First-principles data

Ir-Rh-Pd compound IrRhPd [No. 164] by HSE03 -> computed E_gap 0.00 eV
InAl2NAs2 [Cm], S substituting for N, 1 in 6 by r²SCAN -> N(E) within ~0.4 eV of EF 0.093 states/eV per atom
strontium aluminum germanide (Sr3Al2Ge4) [No. 12], (110) facet, 7.9 Å thin film by r2SCAN+D3(BJ) -> surface energy σ 0.94 J/m2
In-Sn compound In5Sn2 [No. 12] by GGA-PBEsol -> minimum distance between any two atoms 3.291 Å